Simulation summary

Formula	Space group	Theory	Result
InRu4Zr3	R-3m, No. 166	DFT-r2SCAN	ρ × λ (worst axis) 17.2 ×10⁻¹⁶ Ω m²
Zn17Sm2	P63/mmc, No. 194	DFT-r2SCAN	ρ × λ (worst axis) 22.7 ×10⁻¹⁶ Ω m²
Ni5Ca	Imma, No. 74	DFT-r2SCAN	ρ × λ (worst axis) 12.4 ×10⁻¹⁶ Ω m²; spin polarization of the current 19 %
NpU2Cs3Se9	P-3m1, No. 164	r2SCAN+rVV10	ρ × λ (worst axis) 117 ×10⁻¹⁶ Ω m²; spin polarization of the current 56 %